First-principles data

1. hexagonal V3GaC2 (P6_3/mmc), (0001)-oriented surface: PBEsol E_surf 2.48 J/m²
2. orthorhombic SrSnS3 (Pnma): r²SCAN DOS effective mass of electrons mde 1.26 m0, hole DOS mass 3.17 m0, minimum CB to CB+1 separation ΔE_min around the CBM 0.00 eV, m*e along the lightest axis 0.33 m0, electron effective mass in the heaviest direction 1.53 m0, energy separation between the CBM and the opposite-spin conduction band edge 0.00 eV
3. tetragonal Al8Ge (I4/mmm): revTPSS theoretical density 3.28 g cm⁻³, D(EF) 0.40 per eV per atom
4. monoclinic Mo2As3P (Cm): r²SCAN B0 160 GPa
5. cubic In7Ga24TiN32 (P-43m): r2SCANh average volume per atom 12.2 Å^3/atom
6. NaPt4Ga2 (P42/mnm), (301) surface: r²SCAN E_surf 1.33 J/m²
7. orthorhombic Na2AgSb (Cmcm): r²SCAN theoretical density 4.38 g cm⁻³, energy above the lowest-energy combination of other phases -35 meV/atom, cohesive energy per atom 2.34 eV/atom
8. orthorhombic Ca4NiGa3 (Pmm2): r2SCAN+rVV10 average volume per atom 24.8 Å^3/atom
9. B1 calcium polonide: the study of doping limits (r2SCAN, against HSE06's band edges) depth of the n-type pinning level below the bottom of the conduction band -0.82 eV, p-type Fermi-level pinning energy above the valence-band maximum -0.54 eV
10. monoclinic HgCd2O3 (C2/m): r²SCAN magnetization M 0.00 μB per atom
11. hexagonal La3Ni3Bi (P6_3/m): r2SCAN+rVV10 shear modulus 24 GPa, modulus of elasticity 62 GPa
12. KAlTe2 (C2/c), (001) surface: r2SCAN+rVV10 E_surf 0.25 J/m²
13. hexagonal Sr5V3O13 (P6_3/m): r2SCAN+rVV10 magnetization M 0.00 μB per atom
14. γ-copper(I) bromide: r²SCAN magnetization M 0.00 μB per atom
15. monoclinic Sb4Te3Se3 (Cm), start: HSE06: GW (G₀W₀@HSE06) theoretical band-gap energy 0.36 eV [experiment: Sb2Se1.5Te1.5 (alloy): optical gap 0.09 eV (optical properties)]
16. α-manganese molybdate, neutral oxygen vacancy defect (VO), O-rich: r²SCAN defect formation enthalpy ΔHf 4.96 eV
17. trigonal BaCa2I6 (P-31m): derived from HSE06, and from the study of self-trapping (r2SCAN+rVV10, with the carrier's self-interaction removed), with any spin-orbit correction theoretical conduction band minimum relative to the small hole polaron level, with any spin-orbit correction to Eg 2.85 eV
18. rhombohedral Sm3BiO6 (R-3): r2SCAN+rVV10 average volume per atom 16.5 Å^3/atom
19. orthorhombic Zr4PbC2 (Cmcm), (011)-oriented surface: r2SCAN+rVV10 E_surf 2.00 J/m²
20. cubic RaHfO3 (Pm-3m): r²SCAN magnetization M 0.00 μB per atom
21. Co23B6 (Fm-3m): r²SCAN highest magnetic moment on any atom 2.23 Bohr magnetons, volume magnetization μ0M 1.45 T, abs(P(EF)) 53 %, energy gain of the FM state over the most stable alternative spin configuration 23 meV per magnetic atom
22. rocksalt magnesium selenide: an optimally tuned hybrid with spin-orbit coupling theoretical band-gap energy 3.19 eV [experiment: MgSe (zinc blende, F-43m): band gap 4.05 eV (300 K)]
23. tetragonal In4GeAs2Te (I-42m): r2SCAN+rVV10 theoretical density 5.59 g cm⁻³, energy above the lowest-energy combination of other phases 12 meV/atom, cohesive energy per atom 3.18 eV/atom
24. tetragonal BaPtAuSn2 (P4/nmm): RPBE (remark: +1.32 eV on another face) RPBE adsorption energy difference E_ads(H) − E_ads(S) 1.10 eV
25. orthorhombic CsBiHgTe3 (Cmcm): r2SCAN+rVV10 average volume per atom 37.2 Å^3/atom
26. Mg4GeS6 (Cc): HSE06 average volume per atom 22.2 Å^3/atom
27. antiperovskite Sr3SnO, (110)-oriented surface: r2SCAN+rVV10 work function Φ 1.83 eV
28. hexagonal KNbS2 (P6_3/mmc), neutral sulfur vacancy defect (VS): r²SCAN change in total supercell magnetisation on introducing a vacancy 0.00 Bohr magnetons
29. Ti3CdC2 MAX phase: r²SCAN average volume per atom 13.3 Å^3/atom
30. monoclinic Cu2TiSe3 (C2/m): r2SCAN+rVV10 elongation of the equilibrium crystal shape 1.08, flatness of the equilibrium crystal habit 1.647, surface area fraction of the dominant form on the equilibrium crystal shape 43 %, surface energy weighted by Wulff facet area fractions 0.48 J/m², E_form (5 nm NP) -0.680 eV/atom, Wulff shape sphericity Ψ 0.85
31. monoclinic Mg3Ta2O8 (C2/c), (010)-oriented surface: r²SCAN valence band maximum below the vacuum level 6.85 eV
32. trigonal HgAs (P-3m1): optB86b-vdW theoretical band-gap energy 0.35 eV